Computed values

crystal  space group  system  method  remark  result
initially clean hexagonal La2O3(0001) slab in which 0.8 O nm⁻² have each been replaced by 2 Cl  -  1.20 nm² surface cell  HSE06//r²SCAN+rVV10  -  Ev of the slab's upper half relative to E_vac -6.94 eV; LUMO energy of the top half of the slab with respect to the vacuum level -1.72 eV
reaction Ni(iPr-amd)2(g) + Al(CH3CH(CH2)CH3)3(g) → NiAl(s) + 2 CH3CH(CH3)NC(CH3)NC(CH3)CH3(g) + 3 CH3C(CH2)CH3(g) + 5/2 H2(g)  -  iPr-amd: N,N'-diisopropylacetamidinate  optB88-vdW//rev-vdW-DF2  this method missed its lab check, putting depositions too far uphill  reaction energy (electronic) 1.80 eV; reaction free energy at 200 °C with each gas at 1 bar -3.10 eV; reaction free energy at 300 °C with each gas at 1 bar -3.96 eV; reaction free energy at 400 °C with each gas at 1 bar -4.82 eV
cubic Y2O3  -  Ca–Al complex (Ca_Y–Al_Y), charge 0, spin 1/2, on the Y site with 6 O at a mean 2.28 Å and the Y site with 6 O at a mean 2.28 Å, about C1 symmetry, nucleus: Al with 4 O at 1.83 to 1.88 Å, part of the defect, 2.86 Å from the atom with the most spin  HSE06 hybrid DFT  a lower, rearranged state exists  ²⁷Al CQ -4.20 MHz; η_EFG 0.63; net unpaired spin inside the atomic Voronoi polyhedron -0.006 electrons; Ns↑ − Ns↓ in the atom's PAW sphere -0.001 electrons; p-orbital spin population in the atom's PAW sphere -0.002 electrons; d contribution to the site's PAW-sphere spin magnetisation -0.001 electrons
Re diffusion along the Rh(111)/Al-terminated α-Al2O3(0001) coincidence interface  -  3:1 heterointerface supercell, azimuthal angle 30°, misfit strain of -2.2% and -2.2% accommodated in Al2O3  r2SCAN meta-GGA  this method missed its lab check; an idealized interface; the cell's two interfaces act on each other across the thin layer  Em of the Re–vacancy complex on Rh sites, ∥ [-101] 3.13 eV; Em of the Re–vacancy complex on Rh sites, ∥ [1-21] 3.13 eV
Ni(CO)4* dissociation to Ni(CO)3* and CO* on the Si-terminated NiSi2(111) surface at a precoverage of 15.6 Ni nm⁻²  -  surface cell area 1.15 nm²  rev-vdW-DF2  this method missed its lab check on clean surfaces' barriers; an adsorbed state may be short-lived; it may split as it lands; the saddle is mainly another motion than the bond's breaking  forward activation barrier from the adsorbed reactant 0.10 eV
amorphous In2O3  -  O atom (bonded to 4 In; 3.10 Å from the defect) at an O vacancy with one H 2.5 Å away (charge -1; as H on metal; the missing O was bonded to 3 In; the metals nearest to the vacant site are In at 1.7 Å, In at 2.0 Å, In at 2.5 Å, In at 3.3 Å and In at 4.0 Å)  r2SCAN meta-GGA  such values missed their lab check; a learned potential made the glass; it may ionize in a larger cell; metals trap two of the electrons, and in HSE06 such forms are almost never as stable as charge +1  NQCC C_Q for ¹⁷O 1.70 MHz; quadrupolar asymmetry 0.49
amorphous In-Zn oxide (In:Zn = 1:5)  -  O atom (of a hydroxyl; neighbours Zn at 1.94 Å (which has 4 O), Zn at 2.03 Å (4 O), Zn at 2.26 Å (4 O); H at 0.983 Å; 0.98 Å from the defect) at interstitial H (charge +1; as a hydroxyl; nearest metals Zn at 2.2 Å, Zn at 2.4 Å, Zn at 2.4 Å, Zn at 2.7 Å and In at 2.7 Å)  r²SCAN ΔSCF  a learned potential made the glass; includes a lasting rearrangement of the glass; without the cell's charged background, about 0.2 eV higher per unit of positive charge  XPS chemical shift ΔEb of the O 1s level relative to its mean in the defect-free film 1.53 eV
Al8SbAs7  F-43m, cubic  Al-site Be, ordered alloy, 16e site, 3 As + 1 Sb neighbours at a mean 2.49 Å, most favourable growth conditions, Δμ_Be = 0 eV and Δμ_Al = -0.53 eV relative to the elements  r²SCAN with HSE06 band edges + a hydrogenic model with r²SCAN's band mass  not checked against measurements  defect formation energy at the valence band maximum (q = 0) 1.11 eV
a-InGaZnO4 at a low density of 5.24 g/cm³  -  O atom (neighbours Ga at 1.82 Å (which has 4 O), Zn at 1.94 Å (4 O), Zn at 1.96 Å (4 O)), melt-quench model no. 7, without defects, 1 eV smearing, energy calibration from the experimental ZnO peak position  r²SCAN with half a core hole  such values missed their lab check; a learned potential made the glass  E_onset (O K-edge, σ = 0.25 Mb) 532.32 eV; intensity-weighted mean energy of the O K-edge absorption (528–548 eV) 538.92 eV; O K-edge NEXAFS peak position (1st of 2) 538.1 eV; photon energy of O K-edge absorption peak 2 of 2 545.3 eV
oxidative addition Pt(CH2CHCH2)2(g) + CH4(g) → PtH(CH2CHCH2)2(CH3)(g)  -  -  ωB97X-D3(BJ)  -  Hirshfeld charge q_Pt in reactant 1 0.27 e; R_C–H (reacting bond in reactant 2) 1.10 Å; Mayer bond order of the reacting C-H bond in the second reactant 1.00; Hirshfeld partial charge on the C atom of the second reactant -0.17 e
4H-SiC  -  Si-site Mo, 4H polytype, charge 0, spin 1, on the quasi-cubic site of Si, about C3v symmetry, nucleus: C with 4 Si at 1.87 to 1.90 Å, 4.76 Å from the atom with the most spin, mean of 6 alike  DD-PBE0 on HSE06 geometries  -  isotropic HFCC for ¹³C 1.43 MHz; dipolar ¹³C hyperfine coupling constant T (A∥ = a_iso + 2T) 0.18 MHz; net unpaired spin inside the atomic Voronoi polyhedron 0.002 electrons
Ge(111) with a monolayer of H (one on each outermost Ge atom)  -  etch step (*Ge)SiCl3 + HF(g) → *GeH + SiCl3F(g) (HF breaking the last Si-Ge back bond), 1.25 nm² surface cell  HSE06-D3(BJ)//r²SCAN+rVV10 with a ωB97M-V cluster correction  r2SCAN+rVV10 missed its lab check on barriers  E(TS) − E(adsorbed reactants) 2.02 eV; transition-state energy minus the sum of the isolated reactant energies 1.84 eV; ΔE‡_rev (adsorbed products → TS) 2.86 eV
Ti3AlC(001)/m-HfO2(001)/Ti3AlC(001) stack  -  Al atom (bonded to 11 Ti at 2.81 to 2.97 Å; 3.1 Å from the defect's centre; 4.1 Å into the electrode from the electrode's other outer plane) at a Ti vacancy (4.1 Å into the electrode from the electrode's outer plane) in a stack  r²SCAN ΔSCF  atoms' shifts narrowly missed their lab check; one small model of the interface; the stack's own moments are left out; the frozen core made Al's shifts 12% off in test molecules  Al 2p core-level shift relative to the same atom in the defect-free structure -0.29 eV
alpha-Al2O3  R-3c  La on Al's site next to Si on Al's site, charge 0, spin 1/2, about C1 symmetry, nucleus: Si with 3 O at 1.69 to 1.72 Å, part of the defect and with the most spin  DD-PBE0 on HSE06 geometries  this charge is never the stable one; the isotropic part lacks core polarization  isotropic hyperfine constant a(²⁹Si) -2175 MHz; axial spin-dipolar term b of the ²⁹Si A-tensor (A∥ = a_iso + 2b) -51.9 MHz
SiH3SiHSiH3 adsorbed on the Si-terminated (10-12) face of NbSi2 after preadsorption of 7.8 CH3O species per nm²  -  surface cell area 1.53 nm²  rev-vdW-DF2  the surface itself rearranges; the layer rearranges into a higher form than its reference, and a lower one may exist  net QTAIM charge on the adsorbate -0.81 e; Δφ on adsorption 0.36 eV; largest harmonic frequency of the adsorbed species 2120 cm^-1
pristine (111) facet of Al  -  ordered monolayer of the carboxylic acid C12H24O3 (R-COOH → RCOO* + ½ H2, R = 11-hydroxyundecyl), 3.63 × 10¹⁴ molecules/cm², 1 per cell  rev-vdW-DF2  not checked against measurements  substrate workfunction (WF) before SAM deposition 4.27 eV
bilayer of H-MoSTe (S-Mo-Te from the bottom) on H-MoSTe (Te-Mo-S from the bottom) in AbA CbC stacking  -  registry given bottom first, anions in caps  DFT-LDA  not checked against measurements; rough, as the gap is nearly or fully closed  valence band edge referenced to the upper vacuum level -3.560 eV; conduction band minimum relative to the top vacuum level -3.661 eV
silylated SiO2 (α-cristobalite, (101) face) with 2.4 –OSi(CH₃)₃ and 2.4 residual OH per nm²  -  surface Si atom (bonded to O and 2 C, and to O of the adsorbate; 1.4 Å below the adsorbate-free surface's top heavy atom) beside reacted SO2 (turned into CH3O2S (with CH3 from the slab, on Si)), surface coverage 0.61 nm⁻²  PBEsol ΔSCF on r²SCAN+rVV10 geometries  its lab check passed, but had no case like this; one of several forms of this termination; other products may be lower  BE(Si 2p3/2) relative to E_vac of the surface prior to adsorption (single-line experimental calibration) 106.33 eV; Si 2p3/2 chemical shift referenced to the substrate's own Si 2p3/2 line -1.25 eV
reaction TiCp2* → Ti(Cp)* + (Cp)* on Si-terminated TiSi(210) (axes b < c < a)  -  -  r²SCAN+rVV10//rev-vdW-DF2  the same calculation in rev-vdW-DF2 missed its lab check; the surface itself rearranges; DFT didn't follow the whole path  forward activation barrier from the adsorbed reactant 0.83 eV
Mo3Si  Pm-3n, cubic  Si-site Ru, chemical potentials bounded by the elemental phases or spontaneous vacancy formation, competing compounds not considered  RPBE on r²SCAN geometries  not checked against measurements  solution energy of Ru under Mo-rich conditions, relative to bulk Ru 0.45 eV; solution energy of Ru under Si-rich conditions, relative to bulk Ru 1.67 eV
hafnon (HfSiO4)  -  Ti–Al complex (Ti_Hf–Al_Si), spin-1 center in the +1 charge state, symmetry close to C1  DD-PBE0 on HSE06 geometries  -  combined contribution of all aluminum atoms to the net spin magnetisation -0.01 electrons; combined contribution of all hafnium atoms to the net spin magnetisation -0.02 electrons; combined contribution of all oxygen atoms to the net spin magnetisation 2.07 electrons; combined contribution of all silicon atoms to the net spin magnetisation -0.01 electrons; combined contribution of all titanium atoms to the net spin magnetisation -0.04 electrons
(111) BaF2  -  reaction Ba* + 2 F* + TMEDA(g) → Ba vacancy + BaF2(TMEDA)(g) (TMEDA = tetramethylethylenediamine) at a top Ba atom (originally bonded to 7 F), 1.48 nm² surface cell  HSE06-D3(BJ)//r²SCAN+rVV10  not checked against measurements  ΔE_rxn per atom removed (overall reaction) 4.67 eV
Si3N4 on the polar planes of Al0.25Ga0.75N  -  Si atom (bonded to 4 N at 1.65 to 1.86 Å; 3.3 Å from the defect's centre; 5.1 Å into the amorphous Si3N4 from the interface at the metal face (0001) of Al0.25Ga0.75N) at interstitial H (charge +1; 4.7 Å into the amorphous Si3N4 from the interface at the N face (000-1) of Al0.25Ga0.75N) in a stack  r²SCAN ΔSCF on HSE06 geometries  atoms' shifts narrowly missed their lab check; one small model of the interface; the frozen core made Si's shifts 12% too large in test molecules  Si 2p core-level shift relative to the same atom in the defect-free structure 0.37 eV
orthorhombic Hf0.5Zr0.5O2(100) on amorphous SiO2  -  O atom (bonded to 2 Hf at 2.07 to 2.39 Å and 2 Zr at 2.21 to 2.26 Å; 2.3 Å from the defect's centre; 5.4 Å into the orthorhombic Hf0.5Zr0.5O2 from the interface) at an O vacancy (charge +2; 4.5 Å into the orthorhombic Hf0.5Zr0.5O2 from the interface) in a stack  HSE06 ΔSCF  atoms' shifts narrowly missed their lab check; one small model of the interface; the alloy is an ordered stand-in  O 1s core-level shift vs. the average line in pristine orthorhombic Hf0.5Zr0.5O2 0.66 eV